Computed values

crystal & symmetry & functional & result \\
\hline
praseodymium ruthenium phosphide PrRu2P2 & I4/mmm, no. 139 & r²SCAN & unscreened Drude plasma energy 4.79 eV; minimum unscreened plasma energy over polarizations 4.09 eV; lowest plasmon energy 18.97 eV; percentage of solar radiation absorbed by an opaque slab 50 %; T$_{lum}$ (film thickness 10 nm) 32 %; bandwidth of hyperbolic dispersion 0.00 eV \\
trigonal La$_2$Pd$_6$Sn & P-3m1 & r²SCAN & enthalpy of formation -0.79 eV/atom \\